With DFT (r2SCAN), we obtain for ordered Cd0.5Hg0.5Te0.75S0.25 (#1) an enthalpy of mixing ΔH_mix from the I-42d end members CdHgS2 and CdHgTe2 of 15.38 meV/atom.